Computed values

compound	system	theory	remark	result
bare amorphous HfO2	reaction MoO2Cl2 → MoO2Cl* + Cl* at a full inhibitor layer of butanethiol (bound by BuSH → C4H9S* + H*; 0.8 per nm²), 1.19 nm² cell	r²SCAN+rVV10	not checked against measurements; an unconfirmed saddle; one patch of a glass that a learned potential made	transition-state energy relative to the separated reactants -1.42 eV; transition-state energy relative to the adsorbed state 1.09 eV
bare TiN(100)	reaction Mo(NtBu)2(NMe2)2 → Mo(NtBu)2(NMe2)* + NMe2* (Mo(NtBu)2(NMe2)2 = bis(tert-butylimido)bis(dimethylamido)molybdenum) at a full inhibitor layer of trimethoxy(propyl)silane (bound by Si(nPr)(OMe)3 → SiC5H13O2* + CH3O*; 1.7 per nm²), 1.78 nm² cell	r²SCAN+rVV10	not checked against measurements; its electronic state is in doubt	transition-state energy relative to the separated reactants 1.36 eV; transition-state energy relative to the adsorbed state 2.08 eV; increase in TS energy caused by the inhibitor, relative to the uninhibited surface, each at its best site 4.39 eV
amorphous Al2O3 film surface with an areal OH density of 7.2/nm²	reaction O-H* + RuCpEt(CO)2 → O-RuEt(CO)2* + CpH (RuCpEt(CO)2 = dicarbonyl(cyclopentadienyl)(ethyl)ruthenium), 1.11 nm² surface unit cell	HSE06-D3(BJ)//r²SCAN+rVV10	r2SCAN+rVV10 missed its lab check on barriers; a higher saddle may lie on the way; one patch of a glass that a learned potential made; the slab has a lower form	transition-state energy relative to the separated reactants 0.38 eV
amorphous SiO2 film surface with an areal OH density of 4.1/nm²	reaction O-H* + RuO4 → O-RuO3(OH)* at a full inhibitor layer of methanesulfonic acid (bound by MeSO3H + OH* → CH3SO3* + H2O; 3.4 per nm²), less one molecule per cell,, 1.45 nm² surface unit cell	r²SCAN+rVV10	not checked against measurements; one patch of a glass that a learned potential made; the slab has a lower form	transition-state energy relative to the separated reactants 0.85 eV; transition-state energy relative to the adsorbed state 1.46 eV; increase in TS energy caused by the inhibitor, relative to the uninhibited surface, each at its best site 0.21 eV; ΔE_rxn (separated reactants → adsorbed products) 0.52 eV
amorphous Si3N4 with 4.3×10¹⁴ cm⁻² NH2 and 4.3×10¹⁴ cm⁻² NH	reaction N-H* + Mo(NtBu)2(NMe2)2 → N-Mo(NtBu)2(NMe2)* + HNMe2 (Mo(NtBu)2(NMe2)2 = bis(tert-butylimido)bis(dimethylamido)molybdenum) at a full inhibitor layer of acetic acid (bound by AcOH + NH2* → C2H3O2* + NH3; 4.3 per nm²), less one molecule per cell,, 1.16 nm² surface unit cell	rev-vdW-DF2//r²SCAN+rVV10	not checked against measurements; an unconfirmed saddle; its edge-sharing tetrahedra may be unusually reactive; one patch of a glass that a learned potential made; the slab has a lower form	transition-state energy relative to the separated reactants 0.82 eV; transition-state energy relative to the adsorbed state 1.66 eV; increase in TS energy caused by the inhibitor, relative to the uninhibited surface, each at its best site 1.04 eV
clean (0001) surface of ruthenium	reaction HfCl4 → HfCl3* + Cl* at a full inhibitor layer of butylamine (bound by BuNH2 → C4H10N* + ½ H2; 2.5 per nm²), less one molecule per cell,, 1.57 nm² surface unit cell	optB88-vdW//r²SCAN+rVV10	not checked against measurements	transition-state energy relative to the separated reactants -2.49 eV; transition-state energy relative to the adsorbed state 0.18 eV; increase in TS energy caused by the inhibitor, relative to the uninhibited surface, each at its best site -0.24 eV; ΔE_rxn (separated reactants → adsorbed products) -2.55 eV
amorphous silicon nitride with excess silicon and 13 at.% incorporated H (SiN:H, simulated as Si52N56H16)	reaction Si-N + HF → Si-F + H-N of one molecule with one Si-N bond, cleavage of one typical 1.71 Å bond between the attacked Si (bonded to 1 H, 3 N) and N (bonded to 3 Si, at 115° and 118° to the cleaved bond)	PBE0-D3(BJ) on r²SCAN+rVV10 geometries	barely checked against measurements; the glass is a bond-switching model; probably about 0.2 eV too low, to judge by coupled cluster on molecules; the attacked bond doesn't fully break	transition-state energy relative to the gas-phase molecule and pristine glass 1.09 eV; activation energy relative to the molecule's lowest-energy state next to the bond 1.08 eV
methylated silica glass (SiCOH) with three Si atoms per methyl group (simulation cell Si30C10O55H30)	reaction Si-CH3 + H2O → Si-OH + CH4 of one molecule with one Si-CH3 bond, attack at the Si of one SiO3C1 unit, 1.83 Å bond picked for low saddle-point energy, leaving C attached to 3 H and 1 Si at 109°, 111° and 113° to this bond	r²SCAN+rVV10	barely checked against measurements; the glass is a bond-switching model; probably about 0.2 eV too low, to judge by coupled cluster on molecules	transition-state energy relative to the gas-phase molecule and pristine glass 1.40 eV; activation energy relative to the molecule's lowest-energy state next to the bond 1.77 eV
clean (110) surface of tungsten	reaction Hf(NMe2)4 → Hf(NMe2)3* + NMe2* (Hf(NMe2)4 = tetrakis(dimethylamido)hafnium) at a full inhibitor layer of C6H6 (bound by C6H6 → C6H5* + ½ H2; 2.7 per nm²), 1.48 nm² surface unit cell	optB88-vdW//r²SCAN+rVV10	not checked against measurements; from a constrained structure, not a true saddle; the inhibitors move aside, over an unknown barrier	transition-state energy relative to the separated reactants 1.90 eV; transition-state energy relative to the adsorbed state 2.99 eV; increase in TS energy caused by the inhibitor, relative to the uninhibited surface, each at its best site 4.87 eV
amorphous MoO3 with 4.1 OH per nm² (a model of molybdenum's native oxide)	reaction [C4H9O3P]H* + HfCl4 → [C4H9O3P]HfCl3* + HCl at a full inhibitor layer of butylphosphonic acid (bound by BuPO3H2 + OH* → PC4H10O3* + H2O; 3.4 per nm²), 1.46 nm² cell	r²SCAN+rVV10	not checked against measurements; from a constrained structure, not a true saddle; one patch of a glass that a learned potential made	transition-state energy relative to the separated reactants -0.94 eV
OH-terminated wz-CoO(0001), 5.7 bridge-bonded OH per nm², a model for cobalt's native oxide	reaction MoCl5 → MoCl4* + Cl* at a full inhibitor layer of acetylacetone (enol) (bound by Hacac + OH* → C5H7O2* + H2O; 2.8 per nm²), less one molecule per cell,, 1.40 nm² surface unit cell	r²SCAN+rVV10	not checked against measurements	transition-state energy relative to the separated reactants -3.42 eV; transition-state energy relative to the adsorbed state 1.16 eV; increase in TS energy caused by the inhibitor, relative to the uninhibited surface, each at its best site 0.66 eV